{"formula": "Mo(CH2CCH2)Cp(CO)2 adsorbed on Mo(111)", "xc": "rev-vdW-DF2", "longest C–O bond in the adsorbed species [Å]": 1.39}
{"formula": "Ru(acac)2(CO) adsorbed on Ru(10-11)", "case": "acac: acetylacetonate", "xc": "rev-vdW-DF2", "remark": "some starts fell apart, so it may be short-lived", "longest C–O bond in the adsorbed species [Å]": 1.42, "C–H bond length in the adsorbate [Å]": 1.15, "Ru–C bond length in the adsorbate [Å]": 2.00}